Simulation summary

We ran DFT (PBEsol) on Rh<sub>2</sub>Ga<sub>5</sub> (space group P-1) and found that its density of states within about 0.4 eV of the Fermi level is 0.238 states/eV per atom.

When a neutral Mg-on-Ir antisite (site 2 of 2) in Mg3Ir2ZnSi2 (space group P3m1) (32-atom cell) is calculated with TM, the density of states within about 0.4 eV of the Fermi level is 0.206 states/eV per atom.

When the point defect Cl<sub>S</sub> in Y<sub>4</sub>PSe<sub>2</sub>S (space group P2/m) (1-in-4 replacement) is calculated with r²SCAN+SOC, the density of states within about 0.4 eV of the Fermi level is 0.379 states/eV per atom.

When the neutral point defect Zn<sub>Ca</sub> in CaZnSi (space group P6<sub>3</sub>/mmc) (24-atom supercell) is calculated with DFT-LDA, the density of states within about 0.4 eV of the Fermi level is 0.227 states/eV per atom.